First-principles data

yttrium magnesium selenide (Y4MgSe7) (space group Cm, monoclinic), free holes | HSE06 + SOC | S (900 K, doping 1e+18 cm⁻³): 594 uV/K | S (900 K, doping 1e+19 cm⁻³): 398 uV/K | S (900 K, doping 1e+20 cm⁻³): 210 uV/K | S (900 K, doping 1e+21 cm⁻³): 72 uV/K
BaPbSi2O6 (space group Cmcm), electrons | r2SCAN + SOC | S (900 K, doping 1e+18 cm⁻³): -723 uV/K | S (900 K, doping 1e+19 cm⁻³): -524 uV/K | S (900 K, doping 1e+20 cm⁻³): -326 uV/K | S (900 K, doping 1e+21 cm⁻³): -126 uV/K
CuBO2 (space group I-42d), electrons | HSE06 + SOC | S (900 K, doping 1e+18 cm⁻³): -552 uV/K | S (900 K, doping 1e+19 cm⁻³): -356 uV/K | S (900 K, doping 1e+20 cm⁻³): -171 uV/K
monoclinic Na2CO3, electron transport | r2SCAN + SOC | S (900 K, doping 1e+18 cm⁻³): -574 uV/K | S (900 K, doping 1e+19 cm⁻³): -377 uV/K | S (900 K, doping 1e+20 cm⁻³): -189 uV/K
gallium niobium fluoride (GaNbF6) (space group R-3, rhombohedral), free holes | HSE06 + SOC | S (900 K, doping 1e+18 cm⁻³): 789 uV/K | S (900 K, doping 1e+19 cm⁻³): 590 uV/K | S (900 K, doping 1e+20 cm⁻³): 392 uV/K | S (900 K, doping 1e+21 cm⁻³): 195 uV/K
perovskite KMgH3, free holes | HSE06 + SOC | S (900 K, doping 1e+18 cm⁻³): 708 uV/K | S (900 K, doping 1e+19 cm⁻³): 510 uV/K | S (900 K, doping 1e+20 cm⁻³): 314 uV/K | S (900 K, doping 1e+21 cm⁻³): 141 uV/K
ZnIr2Se4 (space group Fd-3m), holes | r2SCAN + SOC (remark: The undoped crystal's own electrons and holes change the coefficient by 10 μV/K or more up to 10¹⁸ per cm³ at 600 K and up to 10¹⁹ at 900 K, and the second set's often at heavier doping and lower temperature too. Those values, of which some even have their sign reversed, hang on the gap, and on giving electrons and holes the same relaxation time. r2SCAN usually makes a gap too narrow. HSE06 gives these bands a gap of 1.59 eV) | S (900 K, doping 1e+18 cm⁻³): -244 uV/K | S (900 K, doping 1e+19 cm⁻³): 454 uV/K | S (900 K, doping 1e+20 cm⁻³): 414 uV/K | S (900 K, doping 1e+21 cm⁻³): 216 uV/K
Ag3MoO3F3 (space group R3), holes | r2SCAN + SOC | S (900 K, doping 1e+18 cm⁻³): 816 uV/K | S (900 K, doping 1e+19 cm⁻³): 618 uV/K | S (900 K, doping 1e+20 cm⁻³): 419 uV/K | S (900 K, doping 1e+21 cm⁻³): 221 uV/K
Sr(BF4)2 (space group P-3m1), holes | r2SCAN + SOC (remark: The holes are so heavy that they may hop rather than move in bands, which the calculation assumes) | S (900 K, doping 1e+18 cm⁻³): 915 uV/K | S (900 K, doping 1e+19 cm⁻³): 716 uV/K | S (900 K, doping 1e+20 cm⁻³): 518 uV/K | S (900 K, doping 1e+21 cm⁻³): 320 uV/K
MgB9N (space group R-3m), electrons | r2SCAN + SOC | S (900 K, doping 1e+18 cm⁻³): -647 uV/K | S (900 K, doping 1e+19 cm⁻³): -450 uV/K | S (900 K, doping 1e+20 cm⁻³): -259 uV/K | S (900 K, doping 1e+21 cm⁻³): -110 uV/K
C16H14CdN6S4 (space group P-1, triclinic), electron transport | r2SCAN + SOC (remark: The electrons are so heavy that they may hop rather than move in bands, which the calculation assumes) | S (900 K, doping 1e+18 cm⁻³): -722 uV/K | S (900 K, doping 1e+19 cm⁻³): -524 uV/K | S (900 K, doping 1e+20 cm⁻³): -324 uV/K | S (900 K, doping 1e+21 cm⁻³): -109 uV/K
BaIn(BF4)F2 (space group P1, triclinic), electron transport | r2SCAN + SOC | S (900 K, doping 1e+18 cm⁻³): -637 uV/K | S (900 K, doping 1e+19 cm⁻³): -439 uV/K | S (900 K, doping 1e+20 cm⁻³): -249 uV/K | S (900 K, doping 1e+21 cm⁻³): -109 uV/K
scheelite-type NdAsO4, electron transport | r2SCAN + SOC | S (900 K, doping 1e+18 cm⁻³): -764 uV/K | S (900 K, doping 1e+19 cm⁻³): -566 uV/K | S (900 K, doping 1e+20 cm⁻³): -370 uV/K | S (900 K, doping 1e+21 cm⁻³): -183 uV/K
sodium niobium oxide (NaNb3O8) (space group Ibam, orthorhombic), free holes | HSE06 + SOC | S (900 K, doping 1e+18 cm⁻³): 783 uV/K | S (900 K, doping 1e+19 cm⁻³): 584 uV/K | S (900 K, doping 1e+20 cm⁻³): 386 uV/K | S (900 K, doping 1e+21 cm⁻³): 188 uV/K
indium gallium nitride (InGa7N8) (space group Cm, monoclinic), free holes | r2SCAN + SOC | S (900 K, doping 1e+18 cm⁻³): 773 uV/K | S (900 K, doping 1e+19 cm⁻³): 575 uV/K | S (900 K, doping 1e+20 cm⁻³): 378 uV/K | S (900 K, doping 1e+21 cm⁻³): 190 uV/K
ferroelectric LiTaO3 (space group R3c, rhombohedral), electron transport | HSE06 + SOC | S (900 K, doping 1e+18 cm⁻³): -813 uV/K | S (900 K, doping 1e+19 cm⁻³): -614 uV/K | S (900 K, doping 1e+20 cm⁻³): -417 uV/K | S (900 K, doping 1e+21 cm⁻³): -221 uV/K
marcasite-type RuAs2, electron transport | r2SCAN + SOC (remark: The undoped crystal's own electrons and holes change the coefficient by 10 μV/K or more up to 10¹⁸ per cm³ at 600 K and up to 10¹⁹ at 900 K, and the second set's often at heavier doping and lower temperature too. Those values hang on the gap, and on giving electrons and holes the same relaxation time. r2SCAN usually makes a gap too narrow. HSE06 gives these bands a gap of 0.97 eV) | S (900 K, doping 1e+18 cm⁻³): -5 uV/K | S (900 K, doping 1e+19 cm⁻³): -194 uV/K | S (900 K, doping 1e+20 cm⁻³): -302 uV/K | S (900 K, doping 1e+21 cm⁻³): -149 uV/K
magnesium cadmium zinc telluride (Mg2CdZn2Te5) (space group I-4m2, tetragonal), free holes | HSE06 + SOC | S (900 K, doping 1e+18 cm⁻³): 638 uV/K | S (900 K, doping 1e+19 cm⁻³): 441 uV/K | S (900 K, doping 1e+20 cm⁻³): 249 uV/K | S (900 K, doping 1e+21 cm⁻³): 90 uV/K
niobium oxide (Nb2O3) (space group R-3, rhombohedral), free holes | r2SCAN + SOC (remark: The undoped crystal's own electrons and holes change the coefficient by 10 μV/K or more up to 10¹⁸ per cm³ at 300 K, up to 10²⁰ at 600 K and up to 10²⁰ at 900 K, and the second set's often at heavier doping and lower temperature too. Those values hang on the gap, and on giving electrons and holes the same relaxation time. r2SCAN usually makes a gap too narrow. HSE06 gives these bands a gap of 0.49 eV) | S (900 K, doping 1e+18 cm⁻³): 133 uV/K | S (900 K, doping 1e+19 cm⁻³): 134 uV/K | S (900 K, doping 1e+20 cm⁻³): 141 uV/K | S (900 K, doping 1e+21 cm⁻³): 73 uV/K
MoO2F2 (space group Pmc2_1, orthorhombic), electron transport | HSE06 + SOC | S (900 K, doping 1e+18 cm⁻³): -703 uV/K | S (900 K, doping 1e+19 cm⁻³): -505 uV/K | S (900 K, doping 1e+20 cm⁻³): -306 uV/K | S (900 K, doping 1e+21 cm⁻³): -109 uV/K
magnesium mercury selenide (Mg3HgSe4) (space group Pmn2_1, orthorhombic), electron transport | HSE06 + SOC | S (900 K, doping 1e+18 cm⁻³): -435 uV/K | S (900 K, doping 1e+19 cm⁻³): -243 uV/K | S (900 K, doping 1e+20 cm⁻³): -90 uV/K
BaAs2F8 (space group C2/m), holes | HSE06 + SOC | S (900 K, doping 1e+18 cm⁻³): 812 uV/K | S (900 K, doping 1e+19 cm⁻³): 614 uV/K | S (900 K, doping 1e+20 cm⁻³): 415 uV/K | S (900 K, doping 1e+21 cm⁻³): 218 uV/K
bismuth selenide (BiSe2) (space group C2/m, monoclinic), electron transport | HSE06 + SOC | S (900 K, doping 1e+18 cm⁻³): -117 uV/K | S (900 K, doping 1e+19 cm⁻³): -242 uV/K | S (900 K, doping 1e+20 cm⁻³): -143 uV/K
Ba2GeSe4 (space group P2_1/m, monoclinic), free holes | HSE06 + SOC | S (900 K, doping 1e+18 cm⁻³): 646 uV/K | S (900 K, doping 1e+19 cm⁻³): 448 uV/K | S (900 K, doping 1e+20 cm⁻³): 255 uV/K | S (900 K, doping 1e+21 cm⁻³): 91 uV/K